According to r2SCAN+rVV10, a top La atom (originally bonded to 9 F) carrying 2 OCH3 (the surface has 2 F fewer) on LaF3 (0001) (lateral cell area of 1.33 nm²) has an atoms-in-molecules (AIM) Bader charge of La of 2.36 e, a net Bader charge of all ligands of -1.46 e, an outward displacement Δz of the lanthanum atom of 0.01 Å, a shortest La–surface bond length of 2.42 Å and a number of bonds still linking the La atom to the surface of 7.

According to HSE, La on Mo's site in a stack of amorphous Al2O3 between Mo(110) electrodes (0.8 Å from the terminating plane of the electrode at interface 1, local bonding 3 Al + 10 Mo, density per area 8.9×10¹³ cm⁻²) (remark: one site in one model) has an atoms-in-molecules (AIM) net charge on the lanthanum atom of 0.93 e.